First-principles data

DFT (r2SCAN) predicts that K3Ta2AsO9 in P-3m1, trigonal (remark: doubtful) has an orientationally averaged effective hole mass (harmonic average) of 1.388 m₀.